{"formula": "low-density amorphous structure of InGaZnO4 at 5.53 grams per cubic centimetre", "case": "O atom (bonded to 3 In; 2.01 Å from the defect) at interstitial H (charge -1; as a hydroxyl; nearest metals Zn at 2.4 Å, Zn at 2.6 Å, In at 2.8 Å, Zn at 3.2 Å and In at 3.3 Å)", "xc": "DFT (r2SCAN)", "remark": "not checked against measurements; a learned potential made the glass; metals trap two of the electrons, and in HSE06 such forms are almost never as stable as charge +1; without the cell's charged background, about 0.2 eV higher per unit of positive charge; with the core hole its sign may differ", "initial-state oxygen 1s core-electron binding energy minus its mean value in the film without defects [eV]": -0.14, "initial-state contribution to the O 1s binding energy shift, referenced to the same atom with no defect present [eV]": -0.03}
{"formula": "amorphous SiO2 surface with 4.1 OH groups per nm²", "case": "band of the twist of SiH2 bonded to two O (mixed with the symmetric Si-O stretch of O bonded to two Si; motion of the slab's own bonds; one mode per cell) at the reacting site after the step O-H* + O-SiH3* → (O)2SiH2* + H2 (earlier: SiH3(NiPr2) binds at O-H and loses NiPr2 as HNiPr2), computational cell 1.5 nm² in area", "xc": "DFT-PBEsol", "remark": "not checked against measurements; one small patch, and a learned potential made the glass; the product may have lower forms; less sure, as it couples to atoms that were held; rough, from few k-points", "IR intensity per cell summed over both in-plane directions [km/mol]": 32}